DFT results

Formula; System; Theory; Remark; Electrostatic potential offset of the upper vacuum from the lower vacuum [V]
monolayer SnS2 on a polar monolayer of α-In2Se3-type Ga2Se3; 1×1 on 1×1 cells, the polar layer strained to fit, the polar layer's dipole towards SnS2, which lies on its fourfold side; rev-vdW-DF2; "not checked against measurements; rough, as the gap is nearly or fully closed"; 0.408
monolayer GaSe-type AlSe on a polar monolayer of α-In2Se3-type Ga2Se3; 1×1 on 1×1 cells, the polar layer strained to fit, the polar layer's dipole away from GaSe-type AlSe, which lies on its sixfold side; optB86b-vdW; not checked against measurements; -1.019
HfSe2 monolayer supported on a polar α-In2Se3-like In2S3 monolayer; 1×1 HfSe2 on the octahedral side of a 1×1 polar layer, the latter strained to match with its dipole pointing away from the interface; optB86b-vdW; "not checked against measurements; rough, as the gap is nearly or fully closed"; -1.367
Al2SeTe2 quintuple layer of α-In2Se3 type (Te-Al-Te-Al-Se from the top); top-tetrahedral reversed form strained to the lattice of the bottom-tetrahedral polar form; PBEsol; not checked against measurements; 1.625
PtS2 monolayer supported on a polar α-In2Se3-like Al2Te3 monolayer; 2×2 PtS2 on the octahedral side of a √3×√3 polar layer strained to match, 30° twist, P away from PtS2; rev-vdW-DF2; not checked against measurements; -1.486